DFT results

## monoclinic HfO2 (space group P21/c), Mg on Hf's site next to S on O's site
PBE0 results
remark: Mg_Hf–S_O(+4) may not be converged
(4+/2+) charge transition level above the VBM: 1.71 eV